Computed values

Q: What does LAK + defect scattering theory give for a vacancy–C defect pair (V_Si–C_i) in NbSi2 in P6222 (remark: not checked against measurements)?
A: The Tr(Δρ0)/(3c) (c → 0) is 44.5 μΩ cm per at.%.

Task: estimate the r²SCAN + defect scattering theory result for interstitial O next to a vacancy of Ru in RuAl in Pm-3m (in a hole beside the vacant site) (remark: not checked against measurements).
Answer: specific residual resistivity (dilute limit) 10.6 μΩ cm per at.%

Task: estimate the PBEsol + defect scattering theory result for N at a vacancy of Au near Au on Al's site in AuAl2 in Fm-3m (remark: not checked against measurements; spin-orbit coupling would change it).
Answer: specific residual resistivity (dilute limit) 20.3 μΩ cm per at.%

Q: What does RPBE + defect scattering theory give for interstitial O next to a vacancy of Mo in Al8Mo3 in C2/m (vacancy on the 4i Mo site, cell with β = 101°) (remark: not checked against measurements; only the initial slope, as a whole at.% may add far less; may not be converged with the cell's size)?
A: The Tr(Δρ0)/(3c) (c → 0) is 16200 μΩ cm per at.%.

Q: What does LAK + defect scattering theory give for an added Ta atom in Al3Ta in I4/mmm (having taken the site of one Al, which it pushed off, D022 structure) (remark: not checked against measurements; only the initial slope, as a whole at.% may add far less; may not be converged with the cell's size; a host atom left its site as it relaxed; spin-orbit coupling would change it)?
A: The Tr(Δρ0)/(3c) (c → 0) is 155 μΩ cm per at.%.

Task: estimate the r²SCAN + defect scattering theory result for O at a vacancy of Pt near Pt on Al's site in PtAl in P213 (remark: not checked against measurements; only the initial slope, as a whole at.% may add far less).
Answer: specific residual resistivity (dilute limit) 202 μΩ cm per at.%

Q: What does RPBE + defect scattering theory give for an added Zr atom in ZrAl in Cmcm (having taken the site of one Al, which it pushed off) (remark: not checked against measurements; less reliable, as a host atom has left its site; may depend on the cell's size; another form may be the real one)?
A: The Tr(Δρ0)/(3c) (c → 0) is 60.2 μΩ cm per at.%.

Q: What does PBEsol + defect scattering theory give for a vacancy–Mo defect pair (V_Co–Mo_i) in CoSi2 in Fm-3m (in a hole beside the vacant site) (remark: not checked against measurements)?
A: The specific residual resistivity (dilute limit) is 23.6 μΩ cm per at.%.